Crystal, Symmetry, System, Theory, Remark, Result
BiCuOTe (100) surface, P4/nmm, 6.0 Å slab, DFT-PBEsol, doubtful, density of states within about 0.2 eV of the Fermi energy 0.136 states/eV per atom
Ir4ZnAlB4, C2/m, -, DFT-PBEsol, -, density of states within about 0.2 eV of the Fermi energy 0.210 states/eV per atom
Al₆MoTi, C2/m, -, DFT (LDA), -, density of states within about 0.2 eV of the Fermi energy 0.265 states/eV per atom
GeSiW, -, "slab model of the (100) surface, about 8 Å thick, with palladium in place of the outermost germanium", DFT-PBEsol, -, density of states within about 0.2 eV of the Fermi energy 0.702 states/eV per atom
B₂FeNi (010) surface, Pmn2₁, 10.2 Å slab, DFT (LDA), -, density of states within about 0.2 eV of the Fermi energy 0.716 states/eV per atom
Au₂InSb₂Sn (112̄0) surface, R3m, 7.3 Å slab, DFT-PBE, doubtful, density of states within about 0.2 eV of the Fermi energy 0.486 states/eV per atom
IrMn₃ (0001) surface, P6₃/mmc, 6.0 Å slab, vdW-DF-cx, doubtful, density of states within about 0.2 eV of the Fermi energy 1.712 states/eV per atom
ZnAl3C3, R3m, "(11-20) surface, 8.4 Å film", DFT-PBEsol, -, density of states within about 0.2 eV of the Fermi energy 0.395 states/eV per atom
Cu₃Sn (0001) surface, P6₃/mmc, 8.6 Å slab, WC, -, density of states within about 0.2 eV of the Fermi energy 0.274 states/eV per atom
C₂NbSi, R3m, -, DFT-PBE, -, density of states within about 0.2 eV of the Fermi energy 0.469 states/eV per atom; Fermi-surface average of v_F 3.317 10⁵ m/s
hcp copper (0001) surface, P6₃/mmc, 12.5 Å slab, SCAN, -, density of states within about 0.2 eV of the Fermi energy 0.320 states/eV per atom
AgAl₂Ni (112̄0) surface, R3m, 5.7 Å slab, DFT (r2SCAN), doubtful, density of states within about 0.2 eV of the Fermi energy 0.576 states/eV per atom